Calculated properties

r2SCAN ΔSCF on r2SCAN+rVV10 geometries predicts that a surface Al atom (bonded to 3 N; 1.8 Å below the adsorbate-free surface's top heavy atom; one of 2 alike) beside intact adsorbed aniline on AlN(0001), with three F for every four top Al atoms (coverage 1.00 per nm²) (remark: its lab check passed, but had no case like this; the slab has an unscreened polarization field; the slab's own field lowers the top's lines by roughly 0.55 eV against the substrate's; a bond of the surface opens) has an Al 2p3/2 relative binding energy (substrate line set to zero) of 0.56 eV and an Al 2p3/2 XPS shift due to initial-state effects, measured from the substrate's own peak of 0.62 eV.